DFT results

- trigonal V₂CoNi₂Si₄ in P3m1, No. 156: MACE-MPA-0 (machine-learned potential) modulus of rigidity (Hill average) 54.60 GPa, Young's modulus (Voigt–Reuss–Hill average) 146.3 GPa, elastic stiffness constant C11 232.5 GPa, elastic stiffness constant C12 126.5 GPa, elastic stiffness constant C13 113.5 GPa, elastic stiffness constant C33 205.4 GPa
- monoclinic Ca₂PbBr₆ in C2/m, No. 12, 2D sheet, 1L: rVV10 electron affinity (EA) 3.64 eV
- CuAu-I-type MnPd, Pb replacing Mn (Pb_{Mn}), 1 out of 16: r2SCAN substitution energy E_sub 0.84 eV
- orthorhombic YPdAl (001), film 11.5 angstroms in thickness: r2SCAN density of states within about 0.2 eV of the Fermi energy 0.651 states/eV per atom